Relaxed structures from a DFT study of these cases:
- an O vacancy with 2 N in place of 2 O beside it near the interface of amorphous Al2O3 on β-Ga2O3(-201)
- an O vacancy near the interface of amorphous Al2O3 on β-Ga2O3(-201)

They can include metastable forms and reference structures, such as a clean host or a free molecule. Learned potentials proposed many of the starting structures, and made any amorphous part.

A periodic cell (Al48Ga60N2O159, charge +2), relaxed in r2SCAN:
269
Lattice="10.5862 0 0 0.3246 10.5813 0 0 0 25.3893" pbc="T T T"
Al 0.476 9.929 0.043
Ga 5.979 8.687 0.136
Ga 3.692 6.664 0.225
Ga 7.85 0.145 0.446
Ga 9.894 2.26 0.365
Ga 1.708 4.241 0.443
O 3.397 4.859 0.819
O 5.46 6.95 0.796
O 7.617 9.077 1.047
O 1.008 2.673 1.088
O 0.412 5.516 1.083
O 4.777 9.958 1.114
O 9.607 0.474 1.193
O 3.901 1.914 1.241
O 6.224 4.011 1.151
O 8.399 6.136 1.183
O 6.664 1.434 1.264
O 2.628 7.698 1.296
O 10.506 8.499 1.326
O 1.866 10.434 1.325
O 8.851 3.389 1.443
Ga 6.482 5.894 2.025
Ga 4.363 3.767 2.084
Ga 2.101 1.61 2.238
Ga 8.71 8.034 2.204
Ga 3.233 9.282 2.177
Ga 1.059 7.191 2.253
Ga 5.094 0.797 2.421
Ga 7.295 2.905 2.479
Ga 9.406 4.953 2.498
Ga 10.866 10.123 2.644
O 4.966 5.313 3.128
O 2.793 3.216 3.171
O 7.144 7.369 3.175
O 3.346 0.396 3.311
O 5.534 2.53 3.341
O 9.92 6.727 3.274
O 7.687 4.642 3.372
O 2.098 6.045 3.44
O 4.312 8.207 3.442
O 1.52 8.847 3.422
O 0.653 1.087 3.505
O 9.285 9.456 3.479
O 6.479 10.272 3.536
O 8.34 1.778 3.624
O 10.547 3.945 3.597
Ga 3.815 6.506 3.949
Ga 6.016 8.548 4.031
Ga 1.69 4.367 4.068
Ga 7.82 0.112 4.18
Ga 10.029 2.276 4.155
Ga 9.79 6.91 5.14
Ga 3.243 0.542 5.16
Ga 5.428 2.658 5.192
Ga 7.598 4.784 5.217
Ga 1.425 8.978 5.256
O 4.934 0.984 5.764
O 7.109 3.104 5.796
O 9.297 5.238 5.753
O 0.887 7.304 5.759
O 3.103 9.467 5.797
O 1.538 4.507 5.941
O 6.457 5.993 5.95
O 3.712 6.626 5.869
O 5.909 8.742 5.929
O 7.731 0.281 6.033
O 2.113 1.731 5.988
O 9.905 2.412 6.013
O 4.282 3.854 5.958
O 8.645 8.078 5.973
O 10.839 10.187 6.014
Ga 4.904 5.412 6.927
Ga 1.952 6.253 6.942
Ga 4.158 8.374 6.945
Ga 0.545 1.162 6.987
Ga 8.156 2.051 7.041
Ga 2.727 3.279 6.962
Ga 10.328 4.169 6.98
Ga 7.105 7.503 6.977
Ga 9.277 9.606 7.005
Ga 6.311 10.499 7
O 9.371 0.821 8.05
O 0.959 2.923 7.993
O 3.16 5.046 7.982
O 0.415 5.662 8.029
O 5.336 7.157 7.981
O 2.597 7.788 7.976
O 7.522 9.254 8.045
O 4.787 9.913 8.043
O 6.597 1.456 8.068
O 8.784 3.595 8.057
O 5.942 4.385 8.231
O 10.324 8.516 8.2
O 1.569 0.109 8.264
O 3.754 2.241 8.251
O 8.126 6.439 8.257
Ga 3.28 0.536 8.744
Ga 5.455 2.707 8.742
Ga 1.425 8.975 8.732
Ga 9.833 6.852 8.791
Ga 7.628 4.779 8.852
Ga 0.805 3.113 9.817
Ga 3.024 5.22 9.824
Ga 5.253 7.32 9.829
Ga 9.264 0.972 9.9
Ga 7.543 9.369 9.91
O 2.494 3.54 10.411
O 9.269 9.799 10.368
O 0.391 1.442 10.508
O 4.692 5.678 10.454
O 6.939 7.7 10.452
O 3.24 0.685 10.635
O 5.351 2.903 10.632
O 10.25 4.288 10.64
O 1.343 9.09 10.596
O 8.133 2.21 10.696
O 1.874 6.382 10.663
O 9.697 6.997 10.67
O 4.141 8.529 10.652
O 7.469 4.894 10.752
N 6.703 10.555 11.137
Ga 3.604 2.487 11.498
Ga 1.412 0.217 11.55
Ga 2.554 7.919 11.604
Ga 6.504 1.819 11.74
Ga 8.758 3.713 11.71
Ga 5.682 4.646 11.747
Ga 0.311 5.813 11.672
Ga 7.904 6.637 11.729
Ga 10.131 8.714 11.679
Ga 4.837 10.021 11.693
N 7.267 0.229 12.532
O 2.828 9.621 12.635
O 10.751 10.283 12.622
O 4.747 1.339 12.671
O 4.115 4.001 12.65
O 8.555 8.123 12.734
O 1.272 4.643 12.831
O 9.114 5.397 12.792
O 6.316 6.112 12.772
O 0.662 7.534 12.791
O 2.217 1.783 12.863
O 9.71 2.522 12.883
O 3.407 6.862 12.948
O 6.951 3.282 12.976
O 5.561 8.904 13.048
Ga 9.048 0.795 13.14
Ga 0.831 2.946 13.332
Ga 2.916 5.165 13.437
Ga 5.073 7.243 13.54
Ga 7.312 9.243 13.483
Al 3.718 1.395 14.048
Al 2.515 9.781 14.379
Al 9.136 5.578 14.577
Al 0.462 7.699 14.588
Al 6.981 3.451 14.778
O 4.04 10.444 14.86
O 8.727 0.767 14.976
O 1.036 0.348 15.104
O 10.745 6.042 15.118
O 0.811 3.017 15.164
O 8.678 3.975 15.21
O 5.618 4.562 15.228
O 2.017 8.316 15.181
O 2.864 5.187 15.251
O 7.912 6.65 15.32
O 7.159 9.388 15.327
O 3.385 2.468 15.378
O 5.204 7.368 15.398
O 9.853 8.741 15.449
Al 1.77 1.734 16.009
Al 6.318 6.09 15.962
Al 7.139 0.514 16.108
Al 3.978 4.003 16.124
Al 10.295 10.448 16.101
O 6.954 2.345 16.203
Al 9.946 3.098 16.164
Al 5.472 8.991 16.275
Al 8.38 8.13 16.397
Al 1.423 5.363 16.459
O 5.485 0.115 16.935
Al 2.178 8.482 16.991
O 10.467 1.573 17.056
O 10.65 4.341 17.21
O 3.83 9.121 17.239
O 8.63 10.459 17.3
O 6.792 5.235 17.415
O 1.4 6.936 17.362
O 6.698 8.05 17.391
O 0.878 9.656 17.404
O 2.658 4.399 17.452
O 2.428 1.126 17.556
O 4.946 3.499 17.666
O 9.221 7.117 17.708
Al 6.748 3.348 17.838
Al 3.956 0.223 17.853
Al 0.851 0.582 18.315
Al 8.148 5.829 18.359
O 8.486 4.051 18.641
Al 0.235 7.378 18.739
Al 3.756 4.179 18.767
Al 7.764 0.468 18.931
Al 10.24 4.083 18.903
O 6.639 1.891 18.975
Al 6.607 8.194 19.179
O 4.356 0.466 19.594
O 10.606 5.719 19.588
O 2.062 7.902 19.635
O 4.173 5.598 19.686
O 7.471 6.697 19.743
O 4.896 8.339 19.712
O 0.479 2.829 19.808
O 7.529 9.567 19.758
O 1.133 0.174 19.942
O 9.147 0.681 19.915
O 10.26 8.577 19.925
O 3.464 2.946 19.989
Al 5.221 2.079 20.211
Al 3.572 7.197 20.161
Al 1.93 3.042 20.828
Al 1.223 9.103 20.839
Al 4.413 9.746 20.773
O 5.823 3.707 20.91
Al 9.054 9.555 20.939
Al 10.528 1.242 20.963
Al 5.025 5.291 21.338
Al 0.297 5.79 21.342
Al 7.972 6.457 21.441
O 1.643 4.634 21.662
O 2.913 9.431 21.745
O 9.213 5.186 21.842
O 4.067 6.85 21.832
O 5.427 1.45 21.9
O 10.598 10.204 21.939
O 1.551 1.802 21.962
O 0.884 7.297 22.007
O 8.639 7.994 21.954
O 6.385 6.227 22.098
O 5.535 9.31 22.067
O 9.493 2.184 22.248
O 8.145 10.529 22.33
Al 6.153 0.052 22.748
Al 5.604 3.1 22.73
O 4.276 4.358 22.718
Al 5.466 7.641 22.844
Al 8.882 3.7 22.926
Al 2.65 4.75 23.164
Al 9.252 0.631 23.255
O 7.177 3.673 23.472
Al 3.097 9.401 23.549
Al 1.736 1.712 23.695
Al 0.978 7.355 23.744
Al 8.622 8.267 23.714
O 6.909 7.957 24
O 3.05 0.52 24.097
O 2.061 3.401 24.148
O 2.195 6.117 24.215
O 4.26 8.158 24.196
O 9.865 7.019 24.255
O 1.523 8.941 24.261
O 0.237 1.016 24.369
O 5.262 2.385 24.376
O 9.747 4.128 24.425
O 9.414 9.713 24.422
O 6.188 10.484 24.498
O 8.264 1.665 24.685
Al 6.798 2.858 25.138
Al 4.481 0.952 25.15
Al 9.588 5.639 25.32

A periodic cell (Al48Ga60N2O159, charge +3, net moment 1 μB), relaxed in r2SCAN:
269
Lattice="10.5862 0 0 0.3246 10.5813 0 0 0 25.3893" pbc="T T T"
Al 0.447 9.927 0.038
Ga 5.956 8.678 0.14
Ga 3.67 6.657 0.224
Ga 7.816 0.141 0.433
Ga 9.871 2.248 0.354
Ga 1.685 4.222 0.463
O 3.375 4.854 0.802
O 5.438 6.942 0.785
O 7.605 9.062 1.023
O 0.98 2.652 1.08
O 0.392 5.501 1.071
O 4.755 9.952 1.101
O 9.58 0.464 1.172
O 3.878 1.909 1.239
O 6.2 4.015 1.154
O 8.382 6.125 1.161
O 6.648 1.435 1.253
O 2.599 7.696 1.273
O 10.481 8.488 1.302
O 1.839 10.426 1.308
O 8.806 3.386 1.395
Ga 6.458 5.881 2.012
Ga 4.342 3.76 2.074
Ga 2.077 1.596 2.233
Ga 1.036 7.184 2.237
Ga 8.69 8.02 2.188
Ga 3.206 9.273 2.163
Ga 5.066 0.792 2.418
Ga 7.271 2.897 2.477
Ga 9.38 4.942 2.478
Ga 10.842 10.111 2.632
O 2.764 3.212 3.147
O 4.941 5.304 3.115
O 7.123 7.355 3.149
O 3.319 0.383 3.295
O 5.511 2.519 3.328
O 9.9 6.711 3.254
O 7.671 4.627 3.359
O 2.072 6.036 3.42
O 4.287 8.193 3.413
O 1.494 8.83 3.402
O 0.629 1.072 3.489
O 9.259 9.445 3.454
O 6.457 10.258 3.507
O 8.325 1.768 3.6
O 10.52 3.927 3.57
Ga 3.79 6.495 3.931
Ga 1.661 4.359 4.047
Ga 5.991 8.534 3.998
Ga 10.011 2.261 4.144
Ga 7.797 0.102 4.15
Ga 3.213 0.524 5.144
Ga 9.779 6.875 5.119
Ga 5.402 2.643 5.177
Ga 7.582 4.757 5.202
Ga 1.406 8.954 5.236
O 4.908 0.965 5.735
O 9.28 5.208 5.742
O 7.086 3.08 5.783
O 3.689 6.612 5.846
O 0.864 7.286 5.754
O 3.084 9.443 5.767
O 2.076 1.717 5.946
O 4.253 3.841 5.927
O 1.51 4.493 5.917
O 6.436 5.968 5.92
O 8.638 8.051 5.94
O 5.886 8.719 5.891
O 7.704 0.264 6.001
O 9.881 2.385 5.999
O 10.817 10.164 5.982
Ga 2.692 3.262 6.925
Ga 4.877 5.395 6.896
Ga 1.934 6.229 6.926
Ga 7.085 7.481 6.926
Ga 4.136 8.352 6.917
Ga 0.523 1.137 6.963
Ga 8.132 2.017 7.021
Ga 10.311 4.136 6.97
Ga 9.261 9.584 6.962
Ga 6.284 10.476 6.957
O 9.334 0.768 8.021
O 0.943 2.903 7.973
O 8.768 3.551 8.046
O 3.143 5.028 7.957
O 0.395 5.637 8.014
O 5.32 7.137 7.952
O 2.578 7.764 7.955
O 7.506 9.216 7.973
O 4.766 9.887 8.007
O 6.566 1.43 8.052
O 1.558 0.073 8.21
O 3.716 2.214 8.184
O 5.918 4.364 8.195
O 8.109 6.426 8.219
O 10.288 8.53 8.229
Ga 3.26 0.517 8.702
Ga 5.399 2.691 8.68
Ga 9.817 6.838 8.743
Ga 1.42 8.952 8.711
Ga 7.612 4.758 8.787
Ga 0.829 3.059 9.812
Ga 3.019 5.181 9.804
Ga 5.231 7.275 9.799
Ga 7.46 9.314 9.812
Ga 9.264 0.886 9.872
O 0.367 1.374 10.391
O 2.515 3.513 10.396
O 4.697 5.63 10.426
O 6.924 7.662 10.428
O 9.114 9.791 10.461
O 3.192 0.669 10.583
O 5.295 2.834 10.574
O 1.87 6.359 10.634
O 9.71 6.968 10.636
O 4.094 8.441 10.642
O 1.335 9.087 10.586
O 10.274 4.2 10.699
O 7.514 4.848 10.675
O 8.14 2.052 10.757
N 6.36 10.538 10.754
Ga 1.456 0.288 11.508
Ga 6.449 1.689 11.526
Ga 3.55 2.46 11.617
Ga 0.319 5.777 11.644
Ga 7.957 6.566 11.627
Ga 2.519 7.878 11.605
Ga 10.189 8.71 11.603
Ga 4.695 9.996 11.623
Ga 8.763 3.594 11.73
Ga 5.731 4.584 11.652
O 2.032 1.846 12.623
O 4.189 3.987 12.648
O 8.635 8.135 12.646
O 2.954 9.641 12.622
O 10.825 10.246 12.555
O 4.77 1.216 12.688
O 6.973 3.255 12.715
O 6.381 6.076 12.711
O 9.149 5.386 12.769
O 0.718 7.549 12.774
O 1.371 4.783 12.861
O 5.786 8.929 12.905
O 9.837 2.509 12.956
O 3.474 6.896 12.958
Ga 0.929 3.128 13.363
Ga 5.169 7.264 13.434
Ga 3.05 5.188 13.459
Ga 7.435 8.886 13.658
Ga 10.12 0.876 13.776
Al 2.767 9.777 14.371
Al 4.598 1.236 14.47
Al 6.904 3.44 14.512
Al 9.151 5.525 14.579
Al 0.553 7.669 14.589
O 1.209 0.395 14.922
N 6.315 1.736 14.938
O 4.388 10.191 14.957
O 8.552 3.929 15.09
O 0.185 6.006 15.124
O 9.061 0.881 15.229
O 0.726 2.977 15.218
O 5.668 4.569 15.207
O 2.123 8.332 15.158
O 3.494 2.353 15.333
O 2.901 5.093 15.267
O 7.993 6.742 15.266
O 5.348 7.408 15.293
O 7.29 9.483 15.325
O 9.958 8.749 15.461
Al 6.423 6.093 15.937
Al 1.84 1.774 15.986
Al 7.325 0.673 16.119
Al 4.063 3.923 16.096
Al 5.518 9.06 16.19
Al 9.626 2.829 16.256
Al 1.367 5.177 16.44
Al 10.334 10.313 16.391
Al 8.446 8.225 16.492
O 7.96 2.277 17.049
Al 2.328 8.342 16.956
O 5.662 0.127 17.09
O 0.092 1.391 17.119
O 10.476 4.208 17.216
O 1.506 6.809 17.339
O 3.938 9.064 17.265
O 8.698 10.197 17.32
O 2.641 4.17 17.413
O 6.958 5.253 17.385
O 6.726 8.06 17.358
O 2.603 1.04 17.486
O 1.039 9.511 17.463
O 5.093 3.517 17.667
O 9.308 7.168 17.737
Al 4.089 0.157 17.919
Al 6.965 3.406 18.099
Al 1.108 0.492 18.291
Al 8.207 5.917 18.412
Al 3.792 4.115 18.725
Al 0.351 7.38 18.711
Al 7.676 0.47 18.851
Al 10.211 4.1 18.952
O 8.454 4.223 19.003
Al 6.57 8.224 19.147
O 6.613 1.893 19.182
O 10.674 5.753 19.586
O 2.022 7.899 19.64
O 4.335 0.444 19.661
O 4.127 5.566 19.654
O 7.46 6.784 19.749
O 4.864 8.333 19.709
O 7.492 9.591 19.752
O 9.102 0.664 19.907
O 0.458 2.854 19.866
O 10.228 8.635 19.914
O 1.103 0.178 19.952
O 3.454 2.927 19.988
Al 3.549 7.17 20.133
Al 5.174 2.072 20.294
Al 1.929 3.078 20.847
Al 4.394 9.713 20.808
O 5.784 3.716 20.946
Al 1.209 9.11 20.908
Al 10.556 1.277 20.97
Al 8.968 9.568 20.976
Al 4.989 5.292 21.341
Al 0.293 5.808 21.346
Al 7.945 6.471 21.435
O 1.638 4.662 21.684
O 9.209 5.223 21.844
O 4.041 6.853 21.805
O 2.885 9.432 21.766
O 10.563 10.229 21.922
O 5.362 1.465 21.971
O 1.547 1.817 21.969
O 0.842 7.358 21.983
O 8.618 8.014 21.959
O 6.359 6.228 22.085
O 5.528 9.304 22.081
O 9.459 2.19 22.204
O 8.108 10.573 22.305
O 4.255 4.383 22.747
Al 6.121 0.066 22.764
Al 5.58 3.125 22.773
Al 5.445 7.633 22.847
Al 8.86 3.721 22.907
Al 2.63 4.755 23.194
Al 9.223 0.643 23.255
O 7.168 3.69 23.481
Al 3.083 9.406 23.576
Al 1.727 1.714 23.708
Al 0.954 7.371 23.741
Al 8.601 8.246 23.739
O 6.888 7.942 23.997
O 3.042 0.525 24.104
O 2.043 3.401 24.159
O 2.168 6.142 24.197
O 9.849 7.006 24.241
O 4.24 8.152 24.188
O 1.497 8.956 24.249
O 0.211 1.021 24.346
O 5.256 2.401 24.407
O 9.745 4.118 24.396
O 9.388 9.71 24.394
O 6.183 10.483 24.507
O 8.247 1.656 24.66
Al 4.475 0.958 25.158
Al 6.802 2.868 25.154
Al 9.574 5.62 25.305

A periodic cell (Al48Ga60N2O159, charge +3, net moment 1 μB), relaxed in r2SCAN:
269
Lattice="10.5862 0 0 0.3246 10.5813 0 0 0 25.3893" pbc="T T T"
Ga 5.957 8.682 0.143
Al 0.456 9.91 0.056
Ga 3.677 6.654 0.235
Ga 9.876 2.246 0.383
Ga 7.829 0.141 0.472
Ga 1.687 4.226 0.457
O 3.38 4.852 0.8
O 5.45 6.942 0.79
O 7.604 9.059 1.032
O 0.991 2.656 1.087
O 0.399 5.507 1.072
O 4.753 9.952 1.118
O 9.588 0.464 1.196
O 3.879 1.913 1.247
O 6.202 4.009 1.154
O 8.386 6.132 1.176
O 6.642 1.433 1.263
O 2.607 7.695 1.283
O 10.489 8.486 1.316
O 1.844 10.423 1.323
O 8.822 3.39 1.422
Ga 6.47 5.886 2.03
Ga 4.343 3.766 2.089
Ga 8.697 8.021 2.204
Ga 3.211 9.273 2.185
Ga 2.082 1.603 2.25
Ga 1.045 7.182 2.253
Ga 5.068 0.797 2.437
Ga 7.274 2.905 2.487
Ga 9.39 4.947 2.497
Ga 10.853 10.115 2.653
O 4.943 5.314 3.12
O 2.77 3.219 3.165
O 7.127 7.364 3.164
O 3.323 0.392 3.313
O 5.515 2.53 3.342
O 9.909 6.716 3.266
O 7.671 4.64 3.368
O 2.084 6.037 3.437
O 4.294 8.194 3.432
O 1.503 8.834 3.419
O 0.637 1.081 3.507
O 9.265 9.451 3.464
O 6.466 10.263 3.519
O 8.332 1.774 3.608
O 10.533 3.933 3.586
Ga 3.796 6.5 3.963
Ga 5.997 8.542 4.023
Ga 1.672 4.364 4.079
Ga 7.804 0.11 4.167
Ga 10.016 2.271 4.163
Ga 9.788 6.885 5.136
Ga 3.222 0.537 5.166
Ga 5.41 2.66 5.199
Ga 7.587 4.773 5.218
Ga 1.416 8.963 5.258
O 4.92 0.978 5.745
O 9.289 5.217 5.745
O 7.099 3.093 5.784
O 0.875 7.294 5.763
O 3.093 9.455 5.783
O 1.522 4.501 5.949
O 6.439 5.98 5.942
O 3.694 6.618 5.876
O 5.89 8.729 5.913
O 7.723 0.278 6.014
O 2.1 1.727 5.997
O 9.896 2.401 6.018
O 4.262 3.854 5.96
O 8.643 8.059 5.95
O 10.83 10.176 6.007
Ga 4.89 5.404 6.939
Ga 4.138 8.366 6.946
Ga 0.53 1.154 6.99
Ga 8.144 2.041 7.035
Ga 2.713 3.277 6.975
Ga 10.316 4.162 6.994
Ga 1.936 6.246 6.959
Ga 7.094 7.49 6.951
Ga 9.268 9.592 6.976
Ga 6.293 10.493 6.971
O 9.358 0.801 8.049
O 6.585 1.445 8.046
O 0.952 2.921 8.009
O 3.145 5.041 8.003
O 0.389 5.671 8.026
O 5.319 7.146 7.979
O 2.566 7.793 7.97
O 7.518 9.229 7.973
O 4.762 9.915 8.016
O 8.771 3.583 8.051
O 5.935 4.37 8.231
O 8.11 6.438 8.248
O 1.552 0.101 8.259
O 3.749 2.243 8.256
O 10.277 8.552 8.258
Ga 3.261 0.541 8.726
Ga 1.407 8.974 8.744
Ga 5.454 2.692 8.758
Ga 7.622 4.773 8.844
Ga 9.812 6.858 8.794
Ga 0.816 3.103 9.839
Ga 5.23 7.273 9.831
Ga 7.447 9.363 9.807
Ga 9.262 0.969 9.892
Ga 3.033 5.194 9.855
O 6.914 7.712 10.446
O 0.377 1.43 10.509
O 2.505 3.519 10.458
O 4.709 5.632 10.481
O 9.085 9.881 10.514
N 5.971 0.023 10.628
O 3.15 0.701 10.627
O 5.386 2.855 10.648
O 10.26 4.295 10.638
O 4.039 8.454 10.599
O 1.285 9.115 10.619
O 8.145 2.198 10.691
O 7.503 4.902 10.735
O 1.859 6.372 10.654
O 9.691 7.029 10.674
Ga 3.663 2.482 11.535
Ga 4.698 9.986 11.547
Ga 1.417 0.242 11.566
Ga 2.493 7.895 11.615
Ga 6.565 1.615 11.657
Ga 8.758 3.708 11.717
Ga 0.305 5.808 11.671
Ga 7.932 6.668 11.708
Ga 10.123 8.765 11.682
Ga 5.763 4.582 11.763
O 2.881 9.636 12.64
O 4.827 1.274 12.677
O 4.173 3.996 12.679
O 6.371 6.12 12.748
O 8.572 8.188 12.732
O 10.821 10.311 12.696
O 9.152 5.442 12.779
O 0.684 7.576 12.784
O 5.699 8.986 12.845
N 7.59 0.531 12.9
O 2.312 1.778 12.913
O 9.885 2.645 12.867
O 6.988 3.305 12.925
O 1.361 4.733 12.853
O 3.468 6.924 12.951
Ga 9.346 0.973 13.384
Ga 1.003 3.036 13.361
Ga 3.026 5.223 13.446
Ga 5.174 7.336 13.409
Ga 7.394 9.396 13.416
Al 3.817 1.298 14.075
Al 2.626 9.722 14.403
Al 9.151 5.572 14.57
Al 0.459 7.727 14.573
Al 6.981 3.488 14.725
O 4.246 10.269 14.853
O 10.748 6.071 15.12
O 1.262 0.324 15.215
O 9.204 1.203 15.226
O 0.908 3.018 15.197
O 8.671 3.974 15.157
O 5.636 4.605 15.204
O 2.034 8.278 15.176
O 2.899 5.156 15.263
O 7.96 6.71 15.29
O 5.275 7.46 15.274
O 7.189 9.583 15.274
O 3.506 2.378 15.413
O 9.882 8.852 15.45
Al 6.344 6.16 15.905
Al 9.9 2.869 16.015
Al 1.87 1.782 16.121
Al 4.026 3.978 16.095
Al 5.41 9.111 16.097
Al 7.047 0.573 16.248
O 6.915 2.366 16.164
Al 10.437 10.485 16.206
Al 1.373 5.234 16.405
Al 8.405 8.167 16.373
O 5.48 0.115 17.017
Al 2.225 8.389 16.965
O 10.534 4.24 17.135
O 0.093 1.528 17.175
O 3.844 9.078 17.228
O 6.727 8.108 17.311
O 8.643 10.552 17.329
O 2.576 4.206 17.407
O 6.836 5.294 17.357
O 1.472 6.828 17.354
O 0.929 9.553 17.49
O 2.551 1.08 17.638
O 4.966 3.583 17.668
O 9.272 7.165 17.694
Al 6.761 3.422 17.845
Al 3.996 0.128 17.948
Al 8.182 5.86 18.328
Al 1.005 0.512 18.351
Al 3.692 4.141 18.735
O 8.43 4.075 18.688
Al 0.308 7.328 18.682
Al 10.201 4.028 18.844
Al 7.722 0.484 18.956
O 6.62 1.913 18.967
Al 6.581 8.207 19.105
O 10.584 5.705 19.552
O 4.37 0.438 19.664
O 4.085 5.572 19.662
O 7.473 6.734 19.7
O 1.987 7.88 19.654
O 4.864 8.331 19.686
O 0.434 2.825 19.843
O 7.483 9.574 19.759
O 10.196 8.59 19.944
O 1.086 0.122 19.995
O 9.091 0.63 19.993
O 3.434 2.924 19.986
Al 3.534 7.181 20.135
Al 5.199 2.087 20.23
Al 1.903 3.042 20.837
Al 4.416 9.707 20.809
O 5.793 3.711 20.909
Al 1.225 9.09 20.944
Al 10.514 1.243 20.999
Al 8.95 9.614 21.012
Al 4.981 5.284 21.319
Al 0.268 5.763 21.316
Al 7.937 6.458 21.404
O 1.62 4.637 21.664
O 9.184 5.196 21.821
O 4.043 6.854 21.803
O 2.904 9.407 21.774
O 5.41 1.462 21.917
O 8.616 8.007 21.934
O 1.529 1.794 21.971
O 0.817 7.323 21.963
O 10.56 10.183 21.968
O 6.356 6.225 22.06
O 5.538 9.295 22.084
O 9.46 2.175 22.251
O 8.102 10.548 22.367
Al 5.582 3.11 22.747
O 4.251 4.365 22.718
Al 6.108 0.067 22.778
Al 5.446 7.622 22.843
Al 8.854 3.706 22.923
Al 2.624 4.739 23.174
Al 9.222 0.641 23.299
O 7.156 3.677 23.479
Al 3.087 9.391 23.587
Al 1.718 1.703 23.711
Al 0.948 7.351 23.728
Al 8.607 8.252 23.732
O 6.897 7.93 23.99
O 3.034 0.513 24.107
O 2.041 3.392 24.152
O 2.165 6.125 24.18
O 9.844 7.003 24.233
O 4.247 8.137 24.195
O 1.497 8.933 24.248
O 0.214 1.008 24.373
O 5.249 2.374 24.383
O 9.734 4.129 24.405
O 9.393 9.701 24.426
O 6.154 10.466 24.514
O 8.245 1.653 24.689
Al 4.461 0.947 25.172
Al 6.782 2.856 25.153
Al 9.572 5.627 25.317
